Calculated properties

PBE0-D3(BJ) gives gaseous MnCl a coordination bond length Mn-Cl, central atom to ligand of 2.233 Å, an intrinsic atomic orbital (IAO) charge of the central Mn atom of 0.77 e and a net Bader charge on the Mn center of 0.71 e.
PBE0-D3(BJ) gives gaseous MnCl2 a coordination bond length Mn-Cl, central atom to ligand of 2.174 Å, an intrinsic atomic orbital (IAO) charge of the central Mn atom of 1.27 e and a net Bader charge on the Mn center of 1.34 e.
ωB97X-D3(BJ) predicts that gaseous MnCl(CO)⁻ (quartet, anion of: carbonylchloromanganese) (remark: the ion may have a lower form) has an interatomic distance d(Mn-Cl) of 2.287 Å, an interatomic distance d(Mn-C) of 1.790 Å and a θ(C–Mn–Cl) of 180 deg.